Simulation summary

Q: What does HSE06 hybrid DFT give for Ga substituting for Al near the interface of Al2O3 on Al0.25Ga0.75N(0001) (0.9 Å deep in a-Al2O3 on N-face Al0.25Ga0.75N (000-1), interface 2, 1 N + 3 O neighbours) (remark: one site in one model)?
A: The total spin magnetisation in charge state 0 is 0.00 μB, the length of the shortest bond formed by the Ga atom, with O, charge state 0 is 1.781 angstrom and the intrinsic atomic orbital (IAO) partial charge of Ga in charge state 0 is 1.10 e.

Q: What does HSE06 hybrid DFT give for the Mo_Si defect in tetragonal zirconium(IV) silicate [I41/amd] (remark: less sure for a partly filled d or f shell; the host's gap may be too narrow)?
A: The (2+/+) charge transition level above the VBM is 2.87 eV, the (2+/+) charge transition level below the CBM is 3.59 eV, the (+/0) charge transition level above the VBM is 3.65 eV, the (+/0) charge transition level below the CBM is 2.81 eV, the (0/−) charge transition level above the VBM is 5.00 eV and the (0/−) charge transition level below the CBM is 1.46 eV.

Q: What does r2SCAN meta-GGA give for an extra C atom in amorphous Ta50N32O18 (in one cell, at the highest saddle of the easiest endless path, with nearby atoms Ta 2.02, Ta 2.03, Ta 2.16, Ta 2.20 Å away) (remark: a learned potential made the glass)?
A: The C Bader charge is -1.62 e, the estimated partial volume per C atom is 8.9 Å³ and the greatest distance moved by a host atom (one of the tantalum atoms) is 0.50 angstrom.

Q: What does optB88-vdW//rev-vdW-DF2 give for the reaction Ir(C2H4)2(Cp)* → Ir(C2H4)(Cp)* + C2H4* on Ir(211) (remark: the same calculation in rev-vdW-DF2 missed its lab check; an adsorbate's ring lies on the surface, and has nearly left its metal; it probably has a faster way to split; only an estimate, as no saddle converged; further bonds break past the saddle)?
A: The forward barrier Ea,fwd, referenced to the adsorbed reactant is 0.33 eV.

Q: What does r2SCAN+rVV10 give for a free-standing (100) film of 6 cation layers cut from polar orthorhombic (Pca21) HfO2 (polar axis c, 1×2 cell, bare, doped with 1 Nb for Hf and 1 N for O per 51 Å² cell, dopants in the middle layers) (remark: not checked against measurements; the doped film is only metastable)?
A: The solution energy of Nb taking up monoclinic NbON and giving off monoclinic HfO2 is 0.551 eV per Nb and the abs. change in face-to-face E_vac offset (doped vs. undoped) is 0.12 eV.

Q: What does r2SCAN meta-GGA give for Br trapped at a vacancy of Si in VSi2 [P6222] (Br next to 5 V and 9 Si)?
A: The smallest ħω of the three localized Br modes in a rigid host lattice is 25 meV, the Br vibrational energy ħω (middle of three modes, frozen host lattice) is 25 meV and the highest vibrational mode energy ħω of Br (host atoms fixed) is 27 meV.

Q: What does r2SCAN ΔSCF give for the (v_O–Li_Mg) defect complex in B1 magnesium monoxide (charge -1, atom: Li with 5 O at 2.08 to 2.17 Å, part of the defect) (remark: such values missed their lab check, which had only other elements)?
A: The ΔEB(Li 1s) relative to Li_Mg (q = -1) is -0.35 eV, the initial-state term of ΔEB(Li 1s) (reference: Li on the Mg site, defect charge -1) is 0.00 eV and the core-hole screening contribution to the Li 1s binding-energy shift with respect to substitutional Li_Mg with charge -1 is -0.35 eV.

Task: estimate the r2SCAN on HSE06 geometries result for Ge on La's site next to interstitial H in hexagonal La2O3 [P-3m1] (charge +1, spin 1/2, about Cs symmetry, nucleus: O with 1 Ge at 1.93 Å and 3 La at 2.53 to 2.58 Å, 1.93 Å from the atom with the most spin, mean of 2 alike) (remark: this charge is never the stable one; in a test radical the isotropic part was over 25% off the all-electron value).
Answer: ¹⁷O isotropic hyperfine coupling constant -110 MHz and ¹⁷O dipolar hyperfine coupling T (A∥ = a_iso + 2T) -21.5 MHz

Q: What does HSE06 on r2SCAN+rVV10 geometries give for Sn-doped SrZrO3 perovskite (4 Sn replacing Zr per 8 f.u.) (single quasirandom supercell with P-1 symmetry at zero stress) (remark: not checked against measurements)?
A: The calculated bandgap is 5.03 eV.

Q: What does ωB97M-V//r2SCAN+rVV10 give for the etch step (*Ge)2(*GeH)Ge(SH) + HF(g) + H2O(g) → (*Ge)2GeF(SH) + *GeH2 + H2O(g) (HF breaking the Ge-Ge dimer bond, with H2O as the proton's relay) on Ge(100) 2×1 with each dimer SH-capped on one atom and H-capped on the other, the SH-capped atoms all on the same side of the row (site atom Ge initially bonded to S (2.26 Å) and three Ge (2.45, 2.46, 2.50 Å), 1.28 nm² supercell) (remark: r2SCAN+rVV10 missed its lab check on barriers)?
A: The Ea from the adsorbed state is 1.75 eV, the relative energy of the transition state, with the separated reactants as zero is 0.69 eV and the reverse activation energy from the adsorbed products is 1.52 eV.

Task: estimate the r2SCAN meta-GGA result for the (N_P–Be_In) defect complex in cubic indium monophosphide [F-43m] (charge +2, Cs symmetry, local vibrational mode: the 9th highest of 9 found about its light atoms, in a phonon gap) (remark: its lab check passed, but had no case like this).
Answer: harmonic frequency 194 cm⁻¹ and harmonic wavenumber after ¹⁴N → ¹⁵N isotopic substitution at the defect N atom 191 cm⁻¹

Task: estimate the detailed balance with unit sticking on rev-vdW-DF2 result for BHCl2 adsorbed on Rh(100) (remark: this method missed its lab check on binding energies).
Answer: log10 of the thermal desorption rate constant k_des in s⁻¹ at 200 °C -4.1, log10 of the thermal desorption rate constant k_des in s⁻¹ at 300 °C -0.5 and log10 of the thermal desorption rate constant k_des in s⁻¹ at 400 °C 1.9

Task: estimate the PBE0-D3(BJ)//ωB97X-D3(BJ) result for the gas-phase dissociative electron attachment e⁻ + Mn(OH)(Me-amd) → Mn(Me-amd) + OH⁻ (Me-amd: N,N'-dimethylacetamidinato) (remark: not checked against measurements).
Answer: thermodynamic threshold (T = 0 K) 2.71 eV

Task: estimate the HISS result for Hf-site Si near the a-HfO2/a-SiO2 interface (0.3 Å from interface 2 in a-HfO2, coordinated by 7 O) (remark: one site in one model; involves a charge at which the stack's own anions bond to each other; not converged with the cell's size; the same calculation in HSE06 missed its lab check).
Answer: defect level (+2/0) above EV of a-HfO2 1.48 eV

Q: What does r2SCAN meta-GGA give for an O atom (bonded to 2 In, 1 Ga and 1 Zn; 3.92 Å from the defect) at interstitial H (charge -1; as a hydroxyl; nearest metals Ga at 2.4 Å, In at 2.5 Å, Ga at 2.7 Å, Zn at 2.7 Å and In at 2.7 Å) in amorphous indium gallium zinc oxide with an atomic ratio of In:Ga:Zn = 2:1:1 (remark: not checked against measurements; a learned potential made the glass; metals trap two of the electrons, and in HSE06 such forms are almost never as stable as charge +1; includes a lasting rearrangement of the glass; without the cell's charged background, about 0.2 eV higher per unit of positive charge; with the core hole its sign may differ)?
A: The O 1s binding energy shift in the initial-state approximation, relative to the O mean in the pristine film is -0.26 eV and the initial-state contribution to the O 1s binding energy shift, referenced to the same atom with no defect present is -0.06 eV.

Q: What does rev-vdW-DF2 give for the transition state of hydrogen in-diffusion at the (111) surface of palladium (H coverage 15.1 nm⁻² (9 per cell), least strongly bound atom between its lowest-energy surface and subsurface (depth ≤ 2.15 Å) sites, others stay on the surface)?
A: The vertical position of H above the clean surface's outermost atoms is -0.15 angstrom, the minimum H–Pd interatomic distance is 1.69 angstrom, the distance between H and its nearest H neighbour in the adsorbed layer is 2.99 angstrom and the H Bader charge is -0.04 e.

Q: What does r2SCAN meta-GGA give for Co at the Ir(111)/TiN(001) coincidence interface (1.02 nm² of interface per solute atom, surface cell ratio 16:11, relative rotation 4.3°, residual TiN strain 3.6% / 0.3%) (remark: this method missed its lab check; an idealized interface, with no sites tried inside the TiN)?
A: The Rice-Wang embrittlement energy per solute atom, signed negative for embrittlers and positive for cohesion enhancers, solute ending up on the TiN fracture surface is 2.56 eV and the ΔW_sep (solute on the TiN fracture surface) is 0.40 J m-2.

Task: estimate the transition-state theory with Eckart tunneling on CCSD(T)//ωB97X-D3(BJ) result for the metathesis reaction BBr3 + SiCl4 → BBr2Cl + SiBrCl3 in the gas phase (remark: not checked against measurements; its basis overbinds saddles with such heavy atoms, so the barrier is probably too low).
Answer: log₁₀[k∞(100 °C)/(cm³ molec⁻¹ s⁻¹)] -34.6, log₁₀[k∞(200 °C)/(cm³ molec⁻¹ s⁻¹)] -30.4, log₁₀[k∞(300 °C)/(cm³ molec⁻¹ s⁻¹)] -27.7 and log₁₀[k∞(400 °C)/(cm³ molec⁻¹ s⁻¹)] -25.7

Task: estimate the r2SCAN meta-GGA result for an O atom (bonded to 1 Ga and 2 Zn; 1.66 Å from the defect) at interstitial H (charge +1; as a hydroxyl; nearest metals Ga at 2.4 Å, Zn at 2.5 Å, Ga at 2.5 Å, Ga at 2.6 Å and Zn at 3.3 Å) in amorphous gallium zinc oxide with an atomic Ga:Zn ratio of 2:1 (remark: such values missed their lab check; a learned potential made the glass; the sign means little, as η is near 1).
Answer: ¹⁷O quadrupole coupling C_Q (eQV_zz/h) 3.73 MHz and quadrupolar asymmetry parameter ηQ 0.99

Task: estimate the rev-vdW-DF2 result for SiHCH3(ads) → CH3(ads) + SiH(ads) on mixed-terminated (Co/Si) CoSi2(110) (remark: not checked against measurements).
Answer: energy of reaction with all species adsorbed separately -0.04 eV

Task: estimate the RPBE result for Cl2 adsorbed on bare Ni(111) (coverage 1.20 per nm², reacted: split into 2 × Cl (on Ni), 1 Cl-Cl bond opened) (remark: the same calculation in r2SCAN+rVV10 missed its lab check).
Answer: adsorption energy of the reacted state relative to the gas-phase molecule (negative if exothermic) -3.61 eV

Task: estimate the r2SCAN+rVV10 result for the reaction Al-N + H2S → Al-SH + H-N of one molecule with one Al-N bond in AlN in non-crystalline form (one bond chosen as representative, 1.87 Å long, coordination 4 N at the attacked Al and 3 Al at the leaving N, angles to the bond at that N 110° and 114°) (remark: this method missed its lab check on reaction energies; a learned potential made the glass; other bonds change too; the search is unsure in glasses with a metal; the molecule falls apart with no barrier; the attacked bond doesn't fully break).
Answer: ΔE_rxn (vs. free molecule + empty glass, negative = favourable) 3.53 eV

Q: What does HSE06 on r2SCAN geometries give for an O atom (bonded to 2 Ga and 1 Zn; 3.76 Å from the defect) at an O vacancy (charge 0; the missing O was bonded to 2 Ga and 1 Zn; nearest metals Ga at 1.4 Å, Zn at 1.9 Å, Ga at 2.0 Å, Ga at 3.3 Å and Ga at 3.4 Å) in amorphous gallium zinc oxide with an atomic Ga:Zn ratio of 1:1 (remark: such values missed their lab check; a learned potential made the glass)?
A: The ¹⁷O quadrupole coupling C_Q (eQV_zz/h) is 5.61 MHz.

Q: What does ωB97M-V//ωB97X-D3(BJ) give for gaseous NbCl5(C2H4) (name: pentachloro(ethylene)niobium) (remark: not checked against measurements)?
A: The first vertical ionization energy is 10.62 eV, the adiabatic ionisation potential (AIP) for forming the rearranged cation is 9.23 eV, the vertical EA is 2.97 eV, the adiabatic EA is 3.43 eV and the vertical detachment energy (VDE) of the anion is 3.68 eV.